Calculated properties

BiCuZr in P6_3/mmc
functional: r2SCAN+rVV10
magnetic moment per atom: 0.00 μB/atom

Bi2IrCoHf2 in I-42d
functional: HSE
calculated band gap: 0.96 eV